Calculated properties

formula & space group & case & method & result \\
\hline
Zn$_4$S$_2$SeTe & Pm, #6 & +1.6% uniaxial strain along [100] & LDA & strain energy E$_s$ 2.026 meV per atom; uniaxial stress (tension positive) 1.895 GPa \\
4H-SiC & - & -1.5% biaxial strain in the (11-20) plane, other dimensions held & MEAM (force field) & strain energy E$_s$ 8.408 meV per atom; ⟨σ$_∥$⟩ (tension positive) -8.914 GPa \\